transition-state theory on rev-vdW-DF2//r2SCAN+rVV10 gives methoxo(methyl)bis(methylcyclopentadienyl)hafnium adsorbed on a full inhibitor layer of acetylacetone (enol) (bound by Hacac → C5H7O2* + ½ H2; 2.7 per nm²), less one molecule per cell, on bare W(110) slab (1.48 nm² cell) (remark: not checked against measurements; with estimated vibrations) a Arrhenius activation energy of molecular desorption (250 °C) of 1.46 eV, a log10 of the rate constant of molecular desorption in s⁻¹ (150 °C) of 3.6, a log10 of the rate constant of molecular desorption in s⁻¹ (250 °C) of 7.0 and a log10 of the rate constant of molecular desorption in s⁻¹ (350 °C) of 9.2.
PBEsol at r2SCAN's lattice predicts that a N substitutional on C paired with a missing C atom in 4H-SiC (4H polytype, charge 0, Cs symmetry) has a mean distance from N to 3 Si neighbours (for the defect's N) of 1.812 Å.
LC-ωPBE-D3(BJ)/SMD//B3LYP-D4 gives the aqueous cleavage of the Ge-Si bond of GeF3-SiH3 (a cluster model of SiGe) by HF2⁻ (3 further explicit waters, etchant at 1 mol/L, associative path) (remark: this method missed its lab check; no saddle was found, so a constrained structure stands in for it) a Gibbs energy of the first transition state relative to the separated reactants (Ge-F forms, 25 °C) of 34.4 kJ/mol.
optB88-vdW//rev-vdW-DF2 gives the reaction Ir(acac)(CO)* → Ir(acac)* + CO* on Si-terminated IrSi(011) (axes b < a < c) (acac: acetylacetonate) (remark: this method puts whole depositions too far uphill) a reaction energy (each species adsorbed separately) of 0.87 eV.
ωB97X-D3(BJ) gives gaseous SbHCl2 (name: dichlorohydridoantimony) a Sb-H distance of 1.705 Å, a Sb-Cl distance (center to ligand) of 2.330 Å, a Cl-Sb-Cl angle of 98 degrees and a Cl-Sb-H angle of 93 degrees.
r2SCAN+rVV10 predicts that bare AlN(10-10) following chlorine adsorption, 4.3 × 10¹⁴ cm⁻² Cl added (0.93 nm² cell) (remark: a rebuilt layer, which a real surface needn't reach; from a provisional projection) has a mean Cl-Al ICOHP (added Cl bonded to 1 Al) of -7.45 eV and a mean Cl-Al bond order ICOBI (added Cl bonded to 1 Al) of 0.87.
r²SCAN predicts that a F interstitial in orthorhombic Ta3N5 (remark: the guest may have taken a host atom's site) has a Bader charge of the F atom (defect charge +3) of -0.82 e and a Bader charge of the F atom (defect charge +1) of -0.82 e.
r2SCAN+rVV10 predicts that MeOH adsorbed on Si(111), with one H on each top Si atom (coverage 0.87 per nm², intact) has a deformation energy of the surface of 0.01 eV, a deformation energy of the adsorbate of 0.00 eV, an interaction energy of the deformed adsorbate and surface of -0.20 eV, a nonlocal dispersion term of the adsorption energy of -0.12 eV, a zero-point energy change on adsorption of 0.02 eV and a highest harmonic wavenumber of the adsorbate of 3787 cm-1.
rev-vdW-DF2 on r2SCAN+rVV10 geometries gives one Xe atom in F-doped silicon oxide (SiOF) with 7 at.% F (amorphous Si36F8O68 model) (at one cell's lowest site, centred 3.01 Å from the nearest atom of the undisturbed glass, closest contact Xe to F 3.14 Å) (remark: not checked against measurements; the glass is a bond-switching model) a solution energy (from the free gas, negative if bound) of -0.23 eV.
LC-ωPBE-D3(BJ)/SMD//B3LYP-D4 with no outer waters predicts that the aqueous conversion of [WO(HO2)(H2O2)(O2)(OH)] (roughly pentagonal bipyramidal, singlet, ligand bound by 3 O and 2 OH, protonated at O and coordinated O ×2) to [WO(H2O2)(O2)2(H2O)] (pentagonal bipyramidal, singlet, ligand bound by 4 O and 1 OH, protonated at O and coordinated O) (balanced by liquid water; ligand, in any protonation state: peroxide) (remark: not checked against measurements) has a standard Gibbs energy change at 25 °C of 6.7 kJ/mol.
PBEsol ΔSCF on r2SCAN+rVV10 geometries gives an N atom (bonded to H, N and C) of intact adsorbed benzotriazole on bare Cu(111) (coverage 1.14 per nm²) (remark: not checked against measurements) a core-level N 1s binding-energy shift (relative to N bonded to H, C and N in gaseous benzotriazole, after adding the adsorbate-free surface's work function) of -1.00 eV.
rev-vdW-DF2 predicts that Zn_Ru in RuAl(100) (Al-terminated, site depth 1.3 Å) (remark: this method missed its lab check on pure metals) has a substitution energy (Zn taken from solid Zn, Ru returned to solid Ru) of 1.16 eV and a segregation energy (from the like site 4.3 Å deep, negative if this site is favored) of 0.77 eV.
dielectric-dependent range-separated hybrid r2SCAN gives the in-layer Ti interstitial defect in free-standing ML 1T-PtSe2 (remark: such values missed their lab check) a transition level above valence band (0/-1) of 2.23 eV, a transition level below conduction band (0/-1) of 0.25 eV and a transition level relative to the vacuum level (0/-1) of -4.22 eV.
transition-state theory on optB88-vdW//r2SCAN+rVV10 gives the reaction N-H* + SiHCl3 → N-SiHCl2* + HCl on a-Si3N4 with 4.3 NH2/nm² and 4.3 NH/nm² (1.16 nm² cell, gas at 10 Pa) (remark: not checked against measurements; its edge-sharing tetrahedra may be unusually reactive; one patch of a glass that a learned potential made; the adsorbed by-product has given its proton to another atom; the slab has a lower form) a Arrhenius activation energy of desorption of the gaseous product (250 °C) of 0.66 eV and a log10 of the rate constant of desorption of the gaseous product in s⁻¹ (250 °C) of 10.1.
r²SCAN predicts that O on N's site next to a vacancy of N in Si2N2O (Cmc21) (charge -2) (remark: the vacancy's electrons may be shared out unevenly) has a Bader charge of O (one atom 2.7 Å from the defect's centre) of -1.63 e, a Bader charge of N (one atom 2.7 Å from the defect's centre) of -2.28 e, a Bader charge of N (one atom 3.0 Å from the defect's centre) of -2.29 e, a Bader charge of Si (one atom 3.0 Å from the defect's centre) of 1.83 e, a Bader charge of Si (one atom 3.1 Å from the defect's centre) of 3.11 e and a Bader charge of N (one atom 3.1 Å from the defect's centre) of -2.29 e.
harmonic transition-state theory on rev-vdW-DF2 predicts that loss of one H from SiH3OC(CH3)(CHC(CH3)(O))* to form SiH2OC(CH3)(CHC(CH3)(O))* and H* on molybdenum (110) (remark: this method missed its lab check on barriers; it probably has a faster way to split) has a log10 of the backward rate constant in s⁻¹ (300 °C, per site at unit coverages) of 9.2 and a log10 of the reaction probability per collision from the gas (300 °C) of 0.0.
HSE06 gives O vacancy near the amorphous SiO2/amorphous InGaZnO4 interface (1.3 Å into the amorphous InGaZnO4 from interface 1, at a site bonded to 1 Ga + 2 In, Fermi level at the VBM of amorphous InGaZnO4, against O2 molecules) (remark: one site in one model; not converged with the cell's size; a lower structure may be missing; not checked against measurements) a formation energy (charge +2) of -1.97 eV.
r2SCAN+rVV10 gives antipolar orthorhombic (Pbca) ZrO2 with Sm on 12.5% of the cation sites and compensating vacancies on 3.12% of the O sites (stress-free, one quasi-random Zr28Sm4O62 cell) a volume per cation site of 34.66 Å³.
r²SCAN gives S on Si's site in beta-MoSi2 (P6222) (remark: may be far off, from a poor partition) a Bader charge of the S atom (defect charge +2) of -0.89 e, a Bader charge of the S atom (defect charge +1) of -0.85 e, a Bader charge of the S atom (defect charge 0) of -0.91 e and a Bader charge of the S atom (defect charge -2) of -0.95 e.
ωB97X-D3(BJ) gives gaseous SeOCl⁻ (triplet, anion of: chlorooxoselenium) (remark: a ground state's spin is unsure) a zero-point energy of 0.074 eV.
RPBE + dilute-defect thermodynamics gives Si1 Ti1 (Pnma, orthorhombic) (0.2 at.% excess Si) (remark: the same calculation in r2SCAN missed its lab check on diffusion in compounds; a lower path may exist) an effective activation energy at 300 °C of diffusion by the Si antisite-vacancy pair, formation plus migration (along b) of 2.51 eV.
r2SCAN+rVV10 with HSE06 band edges gives Al on Bi's site in rhombohedral Bi2Te3 (R-3m) (with the pure elements as reservoirs) (remark: not checked against measurements) a formation energy with Fermi level in mid gap of -0.16 eV and a most stable charge with Fermi level in mid gap of 0.00 e.
HSE06 predicts that substitutional Cl at the O site in amorphous InGaZnO4 quenched at 270 K/ps (at an O site originally bonded to Ga at 1.90 Å, Ga at 2.04 Å, In at 2.12 Å, In at 2.30 Å) (remark: a learned potential made the glass; not checked against measurements; one site in one model; includes a lasting rearrangement of the glass) has a transition level below conduction band (+1/-1) of -0.76 eV.
r2SCAN+rVV10 predicts that the reaction Ti-O + HF → Ti-F + H-O of one molecule with one Ti-O bond in TiO2 (amorphous) (at one 1.79 Å bond picked for a low product, with the attacked Ti bonded to 5 O, and the leaving O to 2 Ti at an angle of 138° to the bond, at the transition state) (remark: a learned potential made the glass; other bonds change too; the attacked bond doesn't fully break) has an imaginary wavenumber with the rest of the glass held still of 528 cm-1, a distance from the attacked Ti to the leaving O of 1.99 Å, a distance from the attacked Ti to the molecule's F of 2.14 Å, a distance from the molecule's F to the transferred H of 1.21 Å and a distance from the leaving O to the transferred H of 1.17 Å.